## HfTi₂PdN (space group P4/mmm)
r2SCAN results
unsigned quadrupole coupling constant (QCC) of Ti: 52.1 MHz
maximum titanium nuclear quadrupole resonance (NQR) frequency: 11.2 MHz
zz component of the N electric-field-gradient tensor in its principal axis system: 0.31 ×10²¹ V/m²
N quadrupolar asymmetry parameter ηQ: 0.00
unsigned quadrupole coupling constant (QCC) of N: 0.152 MHz
maximum nitrogen nuclear quadrupole resonance (NQR) frequency: 0.114 MHz

## YNiSn (space group P-62m)
r2SCAN results
Ni–Sn nearest-neighbor distance: 2.70 angstrom
Y–Ni nearest-neighbor distance: 2.95 angstrom

## LaIr2Zn5 (space group Immm)
r2SCAN results
density of states at the Fermi energy: 0.33 per eV per atom

## Zr₂Au₆In (space group C2/m)
r2SCAN results
DOS at the Fermi level (SOC included): 0.29 per eV per atom

## NaCuTiS₃ (space group Pnma)
HSE06 results
computed minimum direct energy gap: 0.96 eV
bandgap calculated with spin–orbit coupling (SOC): 0.95 eV
computed smallest direct gap including spin–orbit coupling (SOC): 0.95 eV

## Ag₅(PO₄)F₂ (space group Amm2)
r2SCAN results
mean atomic volume: 13.9 Å³/atom

## Cs₅RuO₄F₂ (space group Amm2)
r²SCAN+rVV10 results
magnetic polarization J: 0.039 T

## Y₃PdZn₂ (space group P4/mmm)
r2SCAN results
K0: 74 GPa

## UAu2In (space group Fm-3m)
r2SCAN results
bare conduction-electron plasma energy Ep: 4.07 eV
lowest plasmon excitation energy: 12.70 eV
quasi-static Q_LSPR (−ε1/ε2) at 633 nm: 0.77
solar absorptance αs (opaque): 36 %
fraction of daylight transmitted by a 10-nm-thick film: 33 %
mean interband ε″ (800–2500 nm): 53

## TiRuF6 (space group R-3)
r²SCAN+U results
shear modulus of elasticity: 29.7 GPa
Young's modulus: 62.5 GPa
negative ratio of transverse to axial strain: 0.05
crystal density: 4.19 g cm⁻³
bulk modulus of elasticity: 19.6 GPa
universal elastic anisotropy index: 5.8

## Ba₃Th₂HfAs₆ (space group C2/m)
r²SCAN+rVV10 results
mean atomic volume: 29.9 Å³/atom

## C15 CaPd₂ (space group Fd-3m)
r2SCAN results
mean atomic volume: 18.8 Å³/atom

## RbScPuBr₆ (space group P-31c)
r²SCAN+U results
E above hull: 5 meV per atom
crystal density: 4.05 g cm⁻³

## erbium(III) sulfide (space group P2₁/m)
r2SCAN results
electron effective mass along the b axis: 0.40 m_e
electron effective mass at 2° from the normal to the ab plane: 0.91 m_e
effective electron mass at 2° to the a direction: 1.9 m_e

## TaNbW₂S₈ (space group Pmm2)
r²SCAN+rVV10 results
reflectivity (450 nm): 35 %
reflectivity (550 nm): 31 %
reflectivity (633 nm): 27 %
reflectivity (650 nm): 26 %

## SrMgTe₂ (space group R-3m)
HSE06 results
computed minimum direct energy gap: 2.89 eV
bandgap calculated with spin–orbit coupling (SOC): 2.23 eV
computed smallest direct gap including spin–orbit coupling (SOC): 2.64 eV

## PbHfV₂O₈ (space group P-3m1)
r2SCAN results
formation energy from the elements: -2.67 eV atom⁻¹

## C₉H₇ClN₂S₂ (space group P2₁)
r²SCAN+rVV10 results
elastic tensor component C44: 4.5 GPa
elastic tensor component C55: 1.4 GPa
elastic tensor component C66: 7.1 GPa
elastic tensor component C15: 0.5 GPa
elastic tensor component C25: 0.6 GPa
elastic tensor component C35: -0.9 GPa

## Ti₂RuPdSb₂ (space group I-42d)
r2SCAN results
in-plane electron effective mass m*ab: 1.3 m_e
c-axis electron effective mass: 2.2 m_e

## Zr2RhAl3 (space group P63/mmc)
r2SCAN results
interband part of Im ε(ω) at a photon energy of 3 eV: 14
interband part of Im ε(ω) at a photon energy of 5 eV: 8.7

## C18H18Cl2O (space group P-1)
r²SCAN+rVV10 results
average electron effective mass: 3.50 m_e

## Na₂CeBr₆ (space group P-31c)
r²SCAN with spin–orbit coupling results
VB spin splitting: 0.00 meV
linear-in-k valence-band spin-splitting parameter: 0.00 eV Å
conduction-electron spin splitting: 0.00 meV
k-linear conduction-band spin-splitting coefficient: 0.00 eV Å

## Ca₄MgAg₅ (space group P4/mmm)
r2SCAN results
number of 4d electrons per silver atom in filled states: 9.9
DOS-weighted average of E − EF over occupied Ag 4d states: -5.09 eV

## FeTiSbO₆ (space group P4₂nm)
r²SCAN+U shifted to the HSE06 gap results
RI at 589 nm (polarization ⊥ c): 2.24
refractive index n in the crystallographic c direction at λ = 589 nm: 2.37

## Ni₇Sn₂GeAs₂ (space group I4/mmm)
r2SCAN results
As 4p contribution to N(EF) in states per eV per As atom: 0.25

## Mn3Ti(PO4)4 (space group Pm)
r²SCAN+U results
electron density-of-states effective mass: 1.3 m_e
CB effective density of states at 300 K: 3.9e+19 cm⁻³
energy of the next same-spin conduction band above the lowest conduction band: 1.25 eV
energy separation to the opposite-spin conduction band minimum: 0.28 eV
effective hole mass: 3.6 m_e
density-of-states mass md* for holes: 2.5 m_e

## ZnGaAlO₄ (space group Imma)
r2SCAN results
number of 3d electrons per zinc atom in filled states: 9.9
DOS-weighted average of E − E_VBM over occupied Zn 3d states: -3.79 eV
number of 4s electrons per gallium atom in filled states: 0.5
DOS-weighted average of E − E_VBM over occupied Ga 4s states: -5.49 eV
number of 4p electrons per gallium atom in filled states: 0.7
DOS-weighted average of E − E_VBM over occupied Ga 4p states: -3.54 eV

## HfAsSe (space group Immm)
r2SCAN results
unsigned quadrupole coupling constant (QCC) of As: 163 MHz
maximum arsenic nuclear quadrupole resonance (NQR) frequency: 83.5 MHz
zz component of the Se electric-field-gradient tensor in its principal axis system: -2.46 ×10²¹ V/m²
Se quadrupolar asymmetry parameter ηQ: 0.83

## In4Ga3Sn2 (space group C2/c)
r2SCAN results
In 5s contribution to N(EF) in states per eV per In atom: 0.11
In 5p contribution to N(EF) in states per eV per In atom: 0.27
Ga 4s contribution to N(EF) in states per eV per Ga atom: 0.11
Ga 4p contribution to N(EF) in states per eV per Ga atom: 0.24
Sn 5s contribution to N(EF) in states per eV per Sn atom: 0.071
Sn 5p contribution to N(EF) in states per eV per Sn atom: 0.34

## Ni4RhCu4 (space group I4/mmm)
r2SCAN results
reflectivity (450 nm): 59 %
reflectivity (550 nm): 64 %
reflectivity (633 nm): 69 %
reflectivity (650 nm): 70 %

## Mg₃AgIn (space group Pm-3m)
r2SCAN results
wavelength at the reflectance minimum: 630 nm
reflectivity at the dip wavelength: 78 %

## Sr3AsP (space group C2/c)
r²SCAN+rVV10 results
hole mass mh at 24 degrees from [101]: 0.71 m_e
hole mass mh at 13 degrees from [10−1]: 2.7 m_e
b-axis hole mass mh,b: 4.2 m_e